First-principles data

PBEsol on HSE06 geometries run on monoclinic ZrO2 (P21/c), Pb on Zr's site, charge +1, spin 1/2, about C1 symmetry, nucleus: O with 1 Pb at 2.09 Å and 2 Zr at 2.09 to 2.14 Å, 2.73 Å from the atom with the most spin finished: ¹⁷O hyperfine coupling (Axx + Ayy + Azz)/3 = -2.36 MHz, electron–nuclear dipolar coupling constant T for ¹⁷O (A∥ = A_iso + 2T) = -4.77 MHz, ¹⁷O quadrupole coupling constant = -4.73 MHz, net unpaired spin inside the atomic Voronoi polyhedron = 0.028 electrons
r²SCAN on HSE06 geometries run on corundum (Al₂O₃), interstitial Cu atom complexed with a Ca-for-Al substitution, charge +2, spin 1, about C1 symmetry, nucleus: O with 1 Cu at 1.92 Å and 4 Al at 1.93 to 2.13 Å, 1.92 Å from the atom with the most spin (remark: in a test radical the isotropic part was over 25% off the all-electron value) finished: ¹⁷O hyperfine coupling (Axx + Ayy + Azz)/3 = -21.7 MHz, electron–nuclear dipolar coupling constant T for ¹⁷O (A∥ = A_iso + 2T) = -14.6 MHz
r²SCAN on HSE06 geometries run on m-HfO₂, Zr-for-Hf substitution complexed with an Al-for-Hf substitution, charge 0, spin 1/2, about C1 symmetry, nucleus: O with 3 Hf at 2.04 to 2.17 Å, 2.74 Å from the atom with the most spin (remark: a lower, rearranged state exists; in a test radical the isotropic part was over 25% off the all-electron value) finished: ¹⁷O hyperfine coupling (Axx + Ayy + Azz)/3 = -11.5 MHz, electron–nuclear dipolar coupling constant T for ¹⁷O (A∥ = A_iso + 2T) = -9.30 MHz
PBEsol on HSE06 geometries run on ZrHfO₄ (Pc, monoclinic), Sc-for-Hf substitution complexed with a F-for-O substitution, polar orthorhombic phase, Hf and Zr in alternate (001) planes, charge +1, spin 1/2, on the O site with 2 Hf and 1 Zr at a mean 2.11 Å, about C1 symmetry, nucleus: O with 1 Hf at 2.02 Å, 1 Zr at 2.13 Å and 1 Sc at 2.14 Å, 2.78 Å from the atom with the most spin (remark: a lower, rearranged state exists) finished: ¹⁷O hyperfine coupling (Axx + Ayy + Azz)/3 = -3.38 MHz, electron–nuclear dipolar coupling constant T for ¹⁷O (A∥ = A_iso + 2T) = -5.17 MHz, ¹⁷O quadrupole coupling constant = 1.49 MHz, net unpaired spin inside the atomic Voronoi polyhedron = 0.032 electrons
r²SCAN on HSE06 geometries run on B1 MgO, interstitial H atom complexed with a B-for-Mg substitution, charge +1, spin 1/2, about Cs symmetry, nucleus: O with 1 B at 1.47 Å and 4 Mg at 2.12 to 2.24 Å, 1.47 Å from the atom with the most spin (remark: this charge is never the stable one; in a test radical the isotropic part was over 25% off the all-electron value) finished: ¹⁷O hyperfine coupling (Axx + Ayy + Azz)/3 = -22.3 MHz, electron–nuclear dipolar coupling constant T for ¹⁷O (A∥ = A_iso + 2T) = -5.31 MHz